First-principles data

* Sc4Hf2TlIn (P4/mmm), +1.5% biaxial strain in the (001) plane: PET-OMAD-S (machine-learned potential) energy relative to the unstrained cell 1.525 meV/atom, mean in-plane stress, positive in tension 0.750 GPa
* Gd2AgZn (P4/mmm), +2% biaxial strain in the (001) plane: SevenNet-0 (machine-learned potential) energy relative to the unstrained cell 3.477 meV/atom, mean in-plane stress, positive in tension 1.156 GPa